Computed values

splitting of Ir(CH2CHCH2)(CO)* into co-products Ir(CH2CHCH2)* and CO* on the (211) face of iridium | rev-vdW-DF2 | Ir-C distance in the transition state (breaking bond) 2.38 Å | magnitude of the transition state's imaginary frequency (rigid slab) 180 cm-1 | net Bader charge on the adsorbate in the transition state -0.01 e | zero-point correction to the forward barrier 0.03 eV